Computed values

Task: estimate the r²SCAN+rVV10//rev-vdW-DF2 result for the elementary step CH$_{3}$CH(CH)NC(CH$_{3}$)N* + * → CH$_{3}$CH(C)NC(CH$_{3}$)N* + H* on Co(0001) (remark: the same calculation in rev-vdW-DF2 missed its lab check).
Answer: activation energy from the adsorbed reactant 0.80 eV

Q: What does HSE06 on r²SCAN geometries give for an O atom (bonded to 2 Ga and 1 Zn; 3.56 Å from the defect) at interstitial H (charge -1; as a hydroxyl; nearest metals Ga at 2.4 Å, In at 2.5 Å, Zn at 2.5 Å, In at 2.8 Å and In at 2.8 Å) in amorphous InGaZnO4 (cooled at 270 K/ps) (remark: such values missed their lab check; a learned potential made the glass; metals trap two of the electrons, and in HSE06 such forms are almost never as stable as charge +1; includes a lasting rearrangement of the glass)?
A: The ¹⁷O quadrupolar coupling constant C_Q is 5.76 MHz.

Task: estimate the scalar-relativistic Hartree-Fock result for the Be + S system (two neutral atoms in free space) (vs. E$_{cm}$, classical scattering on the repulsive part of V(r), lowest state found) (remark: not checked against measurements).
Answer: σ$_{m}$ at 100 eV 1.71 Å², σ$_{m}$ at 300 eV 0.799 Å², σ$_{m}$ at 1000 eV 0.313 Å² and σ$_{m}$ at 3000 eV 0.104 Å²

Q: What does r²SCAN+rVV10 give for SiMe4 adsorbed on hydroxylated monoclinic HfO2(-111), with 2.3 terminal OH and 2.3 bridging OH per nm² (molecular adsorbate, areal density 0.76 nm⁻²)?
A: The deformation energy of the substrate is 0.05 eV, the adsorbate deformation energy is 0.04 eV, the interaction energy between the distorted adsorbate and distorted surface is -0.76 eV and the nonlocal dispersion component of E$_{ads}$ is -0.39 eV.